the W(CO)₆ + O → W(CO)₅ + CO₂ reaction with all species adsorbed on W(110) was studied in r2SCAN+rVV10//rev-vdW-DF2 (remark: this method puts whole depositions too far uphill), where its reaction energy relative to isolated adsorbed species, without coadsorbate interactions equals -4.94 eV.

Within CCSD(T)//PBE0-D3(BJ), the gas-phase reaction BH2Br → BHBr + H (remark: not checked against measurements) is found to have a bond dissociation enthalpy, ΔH_298 of 435.0 kJ mol⁻¹.

The etch reaction HfF4(s) + Htfac(g) → HfF3(tfac)(g) + HF(g) (tfac = trifluoroacetylacetonate) of bulk HfF₄ crystal (C2/c) was studied in rev-vdW-DF2//r2SCAN+rVV10 (remark: only r2SCAN+rVV10 has a lab check's verdict), where its net reaction energy per atom removed equals 1.92 eV.

CH₃CCC(CH₃)O(ads) → CH₃CCCCH₃(ads) + O(ads) on RhAl(110) with mixed Al/Rh termination was studied in rev-vdW-DF2, where its breaking C-O bond distance at the TS equals 1.97 Å, its ν_imag of the transition state (magnitude, slab frozen) equals 389 cm⁻¹, its net charge on the adsorbate at the saddle point (Bader partitioning) equals -2.11 e and its ZPE correction to the forward barrier equals -0.08 eV.